Simulation summary

Calculations on the initial uptake of MoCl5 after the inhibitor N,N-dimethylaniline (100 Pa; a full layer wherever it stays) on clean Mo(110) surface versus an a-SiO2 surface with 4.1 OH groups per nm² (precursor at 10 Pa) with transition-state theory on rev-vdW-DF2//r²SCAN+rVV10 (no better than guessing on published processes) (remark: this method missed its lab check on sticking probabilities; first steps on ideal surfaces, not a film's selectivity; one patch of a glass that a learned potential made; the limits are for a further step that takes 1 s or no time; the slab has a lower form; this approach missed its lab check on selectivity; uptake on Mo(110) may be too high; uptake on SiO2 may be too low) yield a lower bound on the base-10 logarithm of the uptake rate on Mo(110) relative to SiO2 at 400 °C of 0.8, a lower bound on the base-10 logarithm of the uptake rate on Mo(110) relative to SiO2 at 550 °C of -1.9, an upper limit of log10 of the uptake rate on Mo(110) over that on SiO2 at 400 °C of 2.5 and an upper limit of log10 of the uptake rate on Mo(110) over that on SiO2 at 550 °C of 2.8.